DFT results

r2SCAN on HSE06 geometries predicts that the fluorine-titanium pair (F_O–Ti_Hf) in monoclinic HfO2 (charge -1, spin 1, on the O site with 3 Hf at a mean 2.08 Å, about C1 symmetry, nucleus: O with 2 Hf at 1.98 to 2.06 Å and 1 Ti at 2.13 Å, 2.13 Å from the atom with the most spin) has a spin density integrated over the atom's Voronoi cell of 0.019 electrons.